[a mean-field microkinetic model on optB88-vdW//rev-vdW-DF2 (worse than guessing on published processes)] thermal atomic layer deposition of ruthenium on Ru(0001) with RuCp(CO)2Et followed by HI and then H₂, doses: 10 Pa for 2 s then 100 Pa for 10 s then 100 Pa for 10 s, with 5 s purges (remark: this model missed its lab check; the model has no sink for the precursor's carbon, so any that stays limits growth; no growth of Ru, with solid C favoured; that may be false, as this functional puts deposition too far uphill): net number of Ru atoms deposited per unit area per cycle at 200 °C = 0.00 atoms/nm², net number of Ru atoms deposited per unit area per cycle at 300 °C = 0.00 atoms/nm²